formula	space group	system	method	κL,a [W/(m·K)]	lattice thermal conductivity κl in the b direction [W/(m·K)]	κL along c [W/(m·K)]
GdSF	#129	temperature: 600 K	r2SCAN	2.7	2.7	2.2